At the RPBE//rev-vdW-DF2 level, an adlayer of MoCp on Si-terminated hexagonal MoSi2(10-11) (1.78 nm² cell) (remark: not checked against measurements; lies above a mixture of thinner and denser layers in rev-vdW-DF2) shows a ΔEf per adsorbate at 2.8 nm^-2 vs. Mo(s), CH₄(g), H₂(g), mean of 5.91 eV. According to r2SCAN+rVV10//rev-vdW-DF2, an adlayer of CH3O on Si-terminated CoSi2(111) (1.12 nm² cell) (remark: not checked against measurements; the surface itself rearranges; may be far too high, as forms that rebuild the surface were set aside) has a coverage-dependent average formation energy per adsorbate, θ = 11.7 nm⁻², relative to CH₄, H₂O and H₂ in the gas phase of 0.66 eV and a coverage-dependent average formation energy per adsorbate, θ = 12.6 nm⁻², relative to CH₄, H₂O and H₂ in the gas phase of 0.89 eV. At the r2SCAN+rVV10//rev-vdW-DF2 level, an adlayer of dmap on Ni/Si-terminated NiSi(010) (axes b < a < c) (1.16 nm² cell, dmap: 1-dimethylamino-2-propoxide) (remark: not checked against measurements) shows an adlayer formation energy per adsorbate at 0.9 nm⁻², from CH₄(g), H₂O(g), NH₃(g) and H₂(g) of 2.52 eV, an adlayer formation energy per adsorbate at 1.7 nm⁻², from CH₄(g), H₂O(g), NH₃(g) and H₂(g) of 2.69 eV, an adlayer formation energy per adsorbate at 2.6 nm⁻², from CH₄(g), H₂O(g), NH₃(g) and H₂(g) of 2.99 eV, an adlayer formation energy per adsorbate at 3.5 nm⁻², from CH₄(g), H₂O(g), NH₃(g) and H₂(g) of 3.28 eV and an adlayer formation energy per adsorbate at 4.3 nm⁻², from CH₄(g), H₂O(g), NH₃(g) and H₂(g) of 3.76 eV. According to RPBE//rev-vdW-DF2, atomic C adlayer on Al-terminated NiAl(100) (surface cell area 1.0 nm²) (remark: not checked against measurements; the surface itself rearranges) has a mean formation energy per adsorbate at 9.0 per nm², against CH₄(g) and H₂(g) of 2.08 eV. According to rev-vdW-DF2, Al/Ir-terminated IrAl(110) with additional Al adatoms on top (surface cell area 1.02 nm²) (remark: not checked against measurements) has an average formation energy per adsorbate with respect to solid Al, 1.0 adsorbates/nm² of -0.88 eV, an average formation energy per adsorbate with respect to solid Al, 3.9 adsorbates/nm² of -0.77 eV, an average formation energy per adsorbate with respect to solid Al, 9.8 adsorbates/nm² of -0.51 eV, an average formation energy per adsorbate with respect to solid Al, 11.7 adsorbates/nm² of -0.50 eV, an average formation energy per adsorbate with respect to solid Al, 13.7 adsorbates/nm² of -0.44 eV and an average formation energy per adsorbate with respect to solid Al, 15.6 adsorbates/nm² of -0.41 eV. According to r2SCAN+rVV10//rev-vdW-DF2, an adlayer of atomic O on Ru(10-15) (1.35 nm² cell) (remark: the surface itself rearranges) has an E_form per adsorbate (mean, 21.4 nm⁻², O₂(g) reference) of -1.83 eV. At the RPBE//rev-vdW-DF2 level, Rh(211) bearing an acac adlayer (1.07 nm² cell, acac: acetylacetonate) (remark: not checked against measurements; a forced packing, past saturation) shows a coverage-dependent average formation energy per adsorbate, θ = 5.6 nm⁻², relative to CH₄, H₂O and H₂ in the gas phase of 8.55 eV. At the rev-vdW-DF2 level, CH adlayer/C49-TiSi₂(021) (Si-terminated, a < c < b) (surface cell area 1.36 nm²) (remark: not checked against measurements; the surface itself rearranges) shows a mean formation energy per adsorbate at 9.6 per nm², against CH₄(g) and H₂(g) of 1.38 eV, a mean formation energy per adsorbate at 11.1 per nm², against CH₄(g) and H₂(g) of 1.46 eV and a mean formation energy per adsorbate at 11.8 per nm², against CH₄(g) and H₂(g) of 1.53 eV.